Calculated properties

1. ordered KBeAs0.5Sb0.5 (space group P-6m2): PBEsol formation energy -0.26 eV per atom
2. Cd4SnSeTe4 (space group R3m): LDA formation energy -0.30 eV per atom
3. Cd6SSe3Te2 (space group C2/m): PET-MAD-S 1.6 (machine-learned potential) formation energy -0.57 eV per atom
4. ordered MoSe0.5Te1.5 (space group P3m1): PET-OMat-S (machine-learned potential) (remark: doubtful: it includes the strain energy of another functional's geometry) formation energy -0.35 eV per atom
5. PbZnF4 (space group Cmmm): LDA formation energy -2.42 eV per atom
6. ordered CuAl0.5Ga0.5S2 (space group I-4): PET-MAD-S 1.6 (machine-learned potential) formation energy -0.87 eV per atom
7. BaSb2 (space group Cmmm): PBE formation energy -0.65 eV per atom
8. YZrPt4 (space group F-43m): PBE (remark: doubtful: it includes the strain energy of another functional's geometry) formation energy -0.92 eV per atom
9. ordered MgPb2S2.5Se0.5 (space group P3m1): PBE formation energy -0.68 eV per atom
10. HfVO4 (space group P-4m2): PBE formation energy -2.76 eV per atom
11. CrMoC2 (space group P4/mmm): PBE formation energy 0.10 eV per atom
12. ordered Ta0.4Nb0.6C (space group P-6m2): vdW-DF-cx (remark: doubtful: it includes the strain energy of another functional's geometry) formation energy -0.29 eV per atom
13. ordered YRuGe0.5Si0.5 (space group Pmn21): LAK (remark: doubtful: it includes the strain energy of another functional's geometry) formation energy -0.79 eV per atom
14. Sr2InTaO6 (space group Fm-3m): PBE formation energy -2.62 eV per atom
15. HfMoN2 (space group P-3m1): AM05 (remark: doubtful: it includes the strain energy of another functional's geometry) formation energy -0.95 eV per atom
16. ordered In0.5Ga0.5P0.5Sb0.5 (space group R3m): r2SCAN (remark: doubtful: it includes the strain energy of another functional's geometry) formation energy -0.17 eV per atom
17. Ca3In2Bi4 (space group Pnnm): SevenNet-0 (machine-learned potential) formation energy -0.57 eV per atom
18. MoSeTe (space group Pm): LDA (remark: doubtful: it includes the strain energy of another functional's geometry) formation energy -0.42 eV per atom
19. Sc3BTl (space group Pm-3m): MACE-MPA-0 (machine-learned potential) formation energy -0.36 eV per atom
20. RuNi2Cu (space group P-6m2): LDA (remark: doubtful: it includes the strain energy of another functional's geometry) formation energy 0.15 eV per atom
21. Mn5NiP4 (space group Cmc21): PBE formation energy -0.51 eV per atom
22. GeSi3O8 (space group C2): LDA (remark: doubtful: it includes the strain energy of another functional's geometry) formation energy -2.72 eV per atom
23. ordered SnS0.5Se0.5 (space group Pmm2): PBEsol formation energy -0.44 eV per atom
24. SnBi2Te4, free-standing 2D crystal: PBE formation energy -0.25 eV per atom
25. BaAl2SnO6 (space group I-42m): revPBE (remark: doubtful: it includes the strain energy of another functional's geometry) formation energy -2.15 eV per atom
26. Cd3SeTe2 (space group Cm), Cm site ordering, fraction of unlike pairs = 44%: PBE+D3 formation energy -0.48 eV per atom
27. Ga2AlBSb4 (space group Cm): r2SCAN formation energy 0.00 eV per atom
28. PbFe2SnO6 (space group P4/mmm): LDA (remark: doubtful: it includes the strain energy of another functional's geometry) formation energy -1.35 eV per atom
29. Na2YAgBr6 (space group Fm-3m): PW91 (remark: doubtful: it includes the strain energy of another functional's geometry) formation energy -1.43 eV per atom
30. Hf4Ni7Ge6 (space group Im-3m): LDA (remark: doubtful: it includes the strain energy of another functional's geometry) formation energy -0.66 eV per atom
31. ordered Mg2BiBr0.5Cl0.5 (space group P2/m): r2SCAN (remark: doubtful: it includes the strain energy of another functional's geometry) formation energy -0.84 eV per atom
32. ordered CdTe0.25Se0.25S0.5 (space group Cm): PBE (remark: doubtful: it includes the strain energy of another functional's geometry) formation energy -0.57 eV per atom